Formula, Symmetry, Method, Result
MgCdZnSe3, "P6_3mc, #186", GGA-PBEsol, elastic constant C13 36.64 GPa; elastic constant C33 92.39 GPa; elastic constant C44 14.47 GPa; Poisson's ratio (Hill average) 0.353; longitudinal speed of sound in a polycrystal 4.002 km/s; transverse speed of sound in a polycrystal 1.910 km/s
Y2InN, R-3m, GGA-PBEsol, elastic constant C13 50.29 GPa; elastic constant C33 166.4 GPa; elastic constant C44 49.22 GPa; Drude plasma energy (mean over directions) 3.975 eV; Drude plasma energy (in the basal plane) 4.512 eV; Drude plasma energy (along c) 2.582 eV
Zr2Pt2GaAs, I-42d, GGA-PBEsol, elastic constant C13 123.7 GPa; elastic constant C33 207.0 GPa; elastic constant C44 69.38 GPa; Poisson's ratio (Hill average) 0.333; longitudinal speed of sound in a polycrystal 4.715 km/s; transverse speed of sound in a polycrystal 2.360 km/s
Na2LiAs, "P6_3/mmc, #194", GGA-PBEsol, elastic constant C13 10.41 GPa; elastic constant C33 53.20 GPa; elastic constant C44 17.33 GPa; Poisson's ratio (Hill average) 0.199; longitudinal speed of sound in a polycrystal 4.705 km/s; transverse speed of sound in a polycrystal 2.885 km/s
Al3P2As, I-4m2, GGA-PBEsol, elastic constant C13 62.25 GPa; elastic constant C33 120.3 GPa; elastic constant C44 56.06 GPa; Poisson's ratio (Hill average) 0.275; Vickers hardness (empirical estimate) 6.540 GPa; longitudinal speed of sound in a polycrystal 7.024 km/s
Cs2SN2, "R-3m, #166", LDA, elastic constant C13 9.72 GPa; elastic constant C33 55.70 GPa; elastic constant C44 11.41 GPa; Poisson's ratio (Hill average) 0.279; longitudinal speed of sound in a polycrystal 3.052 km/s; transverse speed of sound in a polycrystal 1.689 km/s
GaB2N2P, "I-4m2, #119", r²SCAN, elastic constant C13 133.1 GPa; elastic constant C33 427.6 GPa; elastic constant C44 196.6 GPa; Poisson's ratio (Hill average) 0.189; Vickers hardness (empirical estimate) 25.63 GPa; longitudinal speed of sound in a polycrystal 10.13 km/s
Bi3InS6, "R3m, #160", HSE06+D3(BJ), elastic constant C13 24.54 GPa; elastic constant C33 48.42 GPa; elastic constant C44 19.14 GPa; Poisson's ratio (Hill average) 0.298